Simulation summary

Within r²SCAN, Bi_Pu in Rb2PuCl6 in P-3m1 (25% Bi) (remark: doubtful: the moment doesn't fit the electron count, so bands are partly filled on this k-mesh) is found to have a M_tot per cell of 11.17 Bohr magnetons and a largest single-site spin moment (m_max) of 3.937 Bohr magnetons.